r2SCAN meta-GGA predicts that MgPdCuSi (F-43m) has a magnetization M of 0.00 μB/atom.
r2SCAN meta-GGA predicts that cubic TiVReOs (F-43m) has a magnetization M of 0.00 μB/atom.
HSE06 hybrid DFT predicts that trigonal Na2Si(O2)3 (P321) has a magnetization M of 0.00 μB/atom.
r2SCAN+rVV10 gives NaTlTe2 (R-3m) a magnetization M of 0.00 μB/atom.